DFT results

InI (Cmcm), at 3 GPa by LDA -> average electron effective mass 0.13 m_e
ordered Sc0.5Ga0.5N (P3m1, no. 156) by GGA-PBE -> heat of formation -0.97 eV/atom
AgCd (Pm-3m, no. 221), +2.4% uniaxial strain along [111], other dimensions held by GGA-PBEsol -> product of resistivity and electron mean free path in the ab plane 9.030 10⁻¹⁶ Ω m², out-of-plane (c-axis) ρλ product 8.771 10⁻¹⁶ Ω m², energy difference ΔE with respect to the unstrained lattice 4.553 meV/atom, stress along the uniaxial loading direction (positive for tension) 2.972 GPa
AlBNAs (R3m), -3% biaxial strain in the (0001) plane, other dimensions held by GGA-PBEsol -> energy difference ΔE with respect to the unstrained lattice 30.58 meV/atom, half-trace of the in-plane stress tensor (compression negative) -13.61 GPa